First-principles data

| Formula | Space group | System | Theory | Remark | E<sub>f</sub>,eff (low T, stoichiometric composition) [eV] |
|---|---|---|---|---|---|
| ruthenium monosilicide (RuSi) | Pm-3m | Ru<sub>i</sub> | RPBE + dilute-defect thermodynamics | not checked against measurements; a host atom left its site as it relaxed; may not be converged with the cell's size | 7.85 |
| Al<sub>3</sub>Cu<sub>2</sub> | P-3m1 | Cu<sub>Al</sub>, Al site with multiplicity 1 and Wyckoff letter a | RPBE + dilute-defect thermodynamics | not checked against measurements; defects are too plentiful for the dilute model | 0.20 |
| AlOs | Pm-3m | V<sub>Os</sub> | RPBE + dilute-defect thermodynamics | not checked against measurements | 1.34 |
| tungsten disilicide (WSi<sub>2</sub>) | I4/mmm | W<sub>Si</sub> | r²SCAN + dilute-defect thermodynamics | not checked against measurements | 5.17 |
| zirconium monosilicide (ZrSi) | Cmcm | Zr<sub>i</sub>, displacing one Si atom from its lattice site | PBEsol + dilute-defect thermodynamics | not checked against measurements; may not be converged with the cell's size | 8.09 |
| Rh<sub>2</sub>Si | Pnma | Rh<sub>i</sub> | r²SCAN + dilute-defect thermodynamics | not checked against measurements; a host atom left its site as it relaxed; may depend on the cell's size | 4.36 |
| Al5Mo | R-3c | Mo vacancy | RPBE + dilute-defect thermodynamics | not checked against measurements | 1.04 |
| AlHf | Cmcm | Al<sub>i</sub> | PBEsol + dilute-defect thermodynamics | not checked against measurements | 3.12 |
| niobium disilicide (NbSi<sub>2</sub>) | P6<sub>2</sub>22 | Nb<sub>Si</sub> | PBEsol + dilute-defect thermodynamics | not checked against measurements | 3.32 |
| purple gold (AuAl<sub>2</sub>) | Fm-3m | V<sub>Al</sub> | PBEsol + dilute-defect thermodynamics | not checked against measurements | 1.55 |
| TiSi | Pnma | Ti vacancy | r²SCAN + dilute-defect thermodynamics | not checked against measurements | 2.30 |
| zirconium trialuminide (Al<sub>3</sub>Zr) | Pm-3m | V<sub>Zr</sub> | PBEsol + dilute-defect thermodynamics | not checked against measurements | 0.67 |
| nickel disilicide (NiSi<sub>2</sub>) | Fm-3m | Si<sub>Ni</sub> | r²SCAN + dilute-defect thermodynamics | not checked against measurements; the real crystal may never be dilute in its defects | 0.95 |
| NiAl<sub>3</sub> | Pnma | Ni<sub>Al</sub>, 8d Al sublattice | r²SCAN + dilute-defect thermodynamics | not checked against measurements | 1.12 |
| AlSc | Pm-3m | Sc<sub>i</sub>, displacing one Al atom from its lattice site | PBEsol + dilute-defect thermodynamics | not checked against measurements; may not be converged with the cell's size; may depend on the cell's size; it's magnetic in only some functionals | 4.20 |
| WAl<sub>5</sub> | P6<sub>3</sub>22 | Al<sub>i</sub> | RPBE + dilute-defect thermodynamics | not checked against measurements; a host atom left its site as it relaxed; may not be converged with the cell's size; may depend on the cell's size | 4.28 |
| PdSi | Pnma | Si vacancy | r²SCAN + dilute-defect thermodynamics | not checked against measurements | 0.81 |
| Al<sub>3</sub>Ni<sub>5</sub> | Cmmm | Al<sub>Ni</sub>, the 2a Ni site, with the a axis shorter than b | RPBE + dilute-defect thermodynamics | not checked against measurements | 0.43 |
| calcium monosilicide (CaSi) | Cmcm | off-center Si on the Ca site | RPBE + dilute-defect thermodynamics | not checked against measurements | 1.98 |
| CaAl<sub>2</sub> | Fd-3m | Al<sub>Ca</sub> | PBEsol + dilute-defect thermodynamics | not checked against measurements | 1.32 |
| rhodium silicide (RhSi) | P2<sub>1</sub>3 | Rh<sub>Si</sub> | PBEsol + dilute-defect thermodynamics | not checked against measurements | 2.06 |
| ZrSi2 | Cmcm | Si vacancy, the 4c Si site whose nearest neighbor is Si at 2.60 Å | RPBE + dilute-defect thermodynamics | not checked against measurements | 1.39 |
| AlCu | C2/m | Al<sub>i</sub>, displacing one copper atom from its site, cell setting with β = 125° | RPBE + dilute-defect thermodynamics | not checked against measurements | 0.81 |
| LuAl<sub>2</sub> | Fd-3m | Lu<sub>Al</sub> | RPBE + dilute-defect thermodynamics | not checked against measurements | 1.50 |